Calculated properties

When LaSe6Y3 [Fdd2, orthorhombic] is calculated with DFT-HSE06, the ΔEf is -2.17 eV atom⁻¹.

We ran Stillinger-Weber (force field) on Cd2STe [Pmn21, orthorhombic] (under 1.5 GPa) and found that its mean atomic volume is 28.3 Å^3/atom.